First-principles data

Al2PdPt8(001) surface (No. 12), 11.9 Å film by PET-OMat-S (machine-learned potential) => E_surf 1.79 J m⁻²
Ir5V(010) surface (No. 65), 11.4 Å film by vdW-DF2 (remark: doubtful: it includes the strain energy of another functional's geometry) => E_surf 2.29 J m⁻²
L12 Pd3Pu (No. 221) by MACE-MPA-0 (machine-learned potential) => formation enthalpy -0.64 eV/atom
Ni2CoRu(10-10) surface (No. 166), 5.9 Å film by HSE06 => magnetic moment 1.29 μ_B/atom
Al6GaAs7 (No. 119), V(As)⁰ center (site 1 of 4), 28-atom cell, from the pure elements by SCAN+rVV10 (remark: doubtful: it includes the strain energy of another functional's geometry) => defect formation energy 3.67 eV
Co6Ru (No. 148) by r²SCAN => volume 11.4 Å^3/atom
IrFeV6 (No. 200), Mn(Fe) center, 1 in 4 by r²SCAN => lattice parameter a 4.693 Å, average bond length at the dopant site (12 nearest neighbors) 2.613 Å, volume change per atom 0.140 %
Fe3W2P(10-10) surface (No. 194), 8.2 Å film by HSE06 (remark: doubtful: it includes the strain energy of another functional's geometry) => E_surf 2.95 J m⁻²